Calculated properties

Co2TiIn (P4/mmm) / r²SCAN + SOC / orbital moments (spins along c, Co): 0.041 μB / orbital moments (spins along a, Co): 0.051 μB
Ca3Ga5 (Cmcm) / DFT (r2SCAN) / states at the Fermi level: 0.24 per eV per atom
ScHf2ZnN (P4/mmm) / DFT (r2SCAN) / shear modulus: 98.5 GPa / Young's modulus: 242 GPa / Poisson ratio: 0.23 / density: 9.62 g/cm³ / hydrostatic bulk modulus: 146 GPa / universal anisotropy index: 0.15
LaAlIrO6 (P-31c) / hybrid DFT (HSE06) / computed least direct gap: 2.01 eV
BaCa3Rh (Imm2) / DFT (r2SCAN) / formation energy: -0.22 eV/atom
ScCo3Zn9 (C2/m) / DFT (r2SCAN) / nearest neighbours (Co–Zn): 2.44 Å / nearest neighbours (Sc–Zn): 2.91 Å
iridium(III) sulfate (R-3) / DFT (r2SCAN) / shear modulus: 40.2 GPa / Young's modulus: 103 GPa / Poisson ratio: 0.28 / density: 5.22 g/cm³ / hydrostatic bulk modulus: 78.5 GPa / universal anisotropy index: 1.1
Mg2InNbN4 (Pmn21) / r²SCAN shifted to the HSE06 gap / onset of direct absorption at 1 per μm: 4.15 eV / computed onset above band gap: 0.46 eV / onset of direct absorption at 10 per μm: 4.56 eV / direct absorption at 589 nm: 0.00 per μm / efficiency of an ideal solar cell 0.5 μm thick by direct absorption: 0.0 %
La3Pt4Sn4 (Immm) / DFT (r2SCAN) / unscreened plasma energy of free electrons: 3.11 eV / least unscreened plasma energy over polarisations: 2.54 eV / lowest plasmon: 12.94 eV / sunlight absorbed by an opaque piece: 45 % / daylight through a 10 nm film: 26 % / width of hyperbolic range: 0.00 eV
NdAlO3 (R-3c) / DFT (r2SCAN) / field gradient Vzz (Al): 0.189 ×10²¹ V/m² / field gradient's asymmetry (Al): 0.00 / quadrupole coupling size (Al): 0.668 MHz / highest NQR line (Al): 0.201 MHz / field gradient Vzz (O): 2.07 ×10²¹ V/m² / field gradient's asymmetry (O): 0.53
ZnMnSiO4 (Cmcm) / r²SCAN+U / mean Bader charge (Zn): 1.33 e / mean Bader charge (Mn): 1.58 e / mean Bader charge (Si): 3.30 e / mean Bader charge (O): -1.55 e
RaHCl (P4/nmm) / hybrid DFT (HSE06) / computed least direct gap: 4.67 eV / computed band gap with spin-orbit coupling: 4.59 eV / computed least direct gap with spin-orbit coupling: 4.66 eV
Zn2NiMn3O8 (C2/m) / r²SCAN+U / site moments (Ni): -1.67 μB
BaPbSi2O6 (Cmcm) / r²SCAN shifted to the HSE06 gap / refractive index at 589 nm (along a): 1.81 / refractive index at 589 nm (along b): 1.78 / refractive index at 589 nm (along c): 1.81
C10H9F3N2O (P21) / r²SCAN+rVV10 shifted to the HSE06 gap / refractive index at long wavelengths: 1.74 / electronic permittivity: 3.04 / refractive index at 589 nm: 1.81 / birefringence at long wavelengths: 0.397 / birefringence at 589 nm: 0.505 / Abbe number: 14
Cu2BeGeTe4 (I-4) / r²SCAN+rVV10 / elastic constant (C11): 87.9 GPa / elastic constant (C12): 46.1 GPa / elastic constant (C13): 45.8 GPa / elastic constant (C33): 85.6 GPa / elastic constant (C44): 41.2 GPa / elastic constant (C66): 41.8 GPa
Na2Mn3O7 (P-1) / r²SCAN+U shifted to the HSE06 gap / onset of direct absorption at 1 per μm: 3.52 eV / computed onset above band gap: 0.08 eV / onset of direct absorption at 10 per μm: 4.02 eV / direct absorption at 589 nm: 0.00 per μm / efficiency of an ideal solar cell 0.5 μm thick by direct absorption: 1.2 %
K4P2S6·4H2O (P21/c) / DFT (r2SCAN) / electrons per atom (filled shells, O 2p): 5.0 / band centre from the valence band top (filled shells, O 2p): -4.87 eV / electrons per atom (filled shells, S 3p): 4.7 / band centre from the valence band top (filled shells, S 3p): -1.59 eV
YSc3Se6 (P21/m) / DFT (r2SCAN) / volume: 23.8 Å³/atom
Cu3CrTe2S2 (Cmm2) / DFT (r2SCAN) / log moment slope with log volume: -0.20 / hydrostatic bulk modulus: 37.5 GPa
Ti3GaCN (P-3m1) / DFT (r2SCAN) / bulk modulus: 182 GPa
TiV2AuN (P4/mmm) / DFT (r2SCAN) / magnetic moment: 0.00 μB/atom
Zr3Cu4Si4 (Immm) / DFT (r2SCAN) / field gradient Vzz (Cu): -1.90 ×10²¹ V/m² / field gradient's asymmetry (Cu): 0.63 / quadrupole coupling size (Cu): 10.1 MHz / highest NQR line (Cu): 5.38 MHz
Sc2Zn16Ga (R3m) / DFT (r2SCAN) / electrons per atom (filled shells, Ga 4p): 3.6 / band centre from the Fermi level (filled shells, Ga 4p): -3.77 eV